DFT results

[ωB97M-V//ωB97X-D3(BJ)] the gas-phase ligand exchange Nb(N(CH3)2)5 + Al(CH3)3 → Nb(N(CH3)2)4(CH3) + Al(N(CH3)2)(CH3)2 (remark: not checked against measurements): reaction enthalpy ΔHr (298 K) = -11.0 kJ mol⁻¹, ΔrG(100 °C, 1 bar) = -19.1 kJ mol⁻¹, ΔrG(200 °C, 1 bar) = -21.2 kJ mol⁻¹, ΔrG(300 °C, 1 bar) = -23.2 kJ mol⁻¹, ΔrG(400 °C, 1 bar) = -25.3 kJ mol⁻¹
[RPBE on rescaled r2SCAN geometries] pentatitanium trisilicide [#193], Br bound to the Si vacancy, Br coordinated by 9 Ti and 2 Si, vacancy formation energy included, Br referenced to Br2 gas and removed Si to elemental Si (remark: not checked against measurements): solution energy E_sol excluding zero-point energy = 2.33 eV, E_sol incl. r2SCAN ZPE = 2.35 eV
[BEEF-vdW on rev-vdW-DF2 geometries] bare rutile TiO2(110), ordered monolayer of the carboxylic acid C8H8O2 (R-COOH → RCOO* + H*, R = benzyl, H* on a surface anion) (remark: not checked against measurements; sensitive to the slab's thickness; a small difference, which magnifies errors): ΔE_rxn per additional molecule for a coverage change from 2.61 to 3.49 nm⁻² (exothermic if negative) = -1.0 eV
[DFT-r2SCAN] amorphous Ga-Zn oxide (Ga:Zn = 1:5), O atom (bonded to 4 Zn; 3.04 Å from the defect) at an O vacancy (charge +2; the missing O was bonded to 4 Zn; nearest metals Zn at 2.1 Å, Zn at 2.4 Å, Zn at 2.6 Å, Zn at 3.0 Å and Ga at 3.2 Å) (remark: such values missed their lab check; a learned potential made the glass; includes a lasting rearrangement of the glass; the sign means little, as η is near 1): NQCC C_Q for ¹⁷O = -2.78 MHz, η (EFG) = 0.96
[DFT-PBEsol] hafnium disilicide [#63], C49 structure, axes c < a < b, in shear on (010) along [100], other stresses relaxed: τ_true(γ = 1.4%) = 1.65 GPa, τ_true(γ = 3.5%) = 4.08 GPa, τ_true(γ = 7%) = 7.86 GPa, τ_true(γ = 10.5%) = 11.0 GPa, τ_true(γ = 14%) = 13.6 GPa, τ_true(γ = 17.5%) = 15.4 GPa
[r2SCAN ΔSCF on r2SCAN+rVV10 geometries] Mo(110) surface with a 1/2 ML (2×1) oxygen overlayer in threefold sites, surface Mo atom (bonded to 2 O and 10 Mo, and to C of the adsorbate; 1.1 Å below the adsorbate-free surface's top heavy atom) beside intact adsorbed CF2, adsorption density 0.89 nm⁻² (remark: its lab check passed, but had no case like this): Mo 3d5/2 binding energy (referenced to the Fermi level, calibrated to one measured line) = 228.10 eV, Mo 3d5/2 CLS relative to the substrate component = 0.20 eV, ΔBE_initial(Mo 3d5/2) vs. substrate peak = 0.21 eV, final-state term of ΔEB(Mo 3d5/2) relative to the substrate peak = -0.01 eV
[r2SCAN + T-matrix and Boltzmann transport] diamond (carbon), Te_C, q = +1, 1 unpaired spin, defect density 1e20 cm⁻³, without phonon-carrier scattering (remark: this method missed its lab check on dopants that give free carriers; leaves out scattering by the defect's spin or reorientation): κ_lat(200 K) = 474 W/(m K), κ_lat(400 K) = 342 W/(m K), κ_lat(600 K) = 327 W/(m K)
[rev-vdW-DF2] CH3CH2I(ads) → C2H5(ads) + I(ads) on Me-amd-precovered (2.5 nm⁻²) Rh(111), 1.57 nm² cell, Me-amd: N,N'-dimethylacetamidinate (remark: this method missed its lab check on clean surfaces' barriers): activation energy from the adsorbed reactant = 0.37 eV, transition-state energy relative to the separately adsorbed products = 1.87 eV